[HSE06] rhombohedral ordered AlAs0.4P0.6 (space group #160): mean electron mass = 0.32 electron masses
[PBEsol] pseudocubic Si3P4 (space group #215), (110) in-plane biaxial strain of +1.5%: volume = 18.6 Å³ per atom
[PBEsol] Ti2PtNiAl2 (space group P-6m2): lowest optical phonon at the zone centre (negative if imaginary) = 59.52 cm⁻¹
[SG4] hexagonal BaPbSe2 (space group #194): bulk modulus = 45 GPa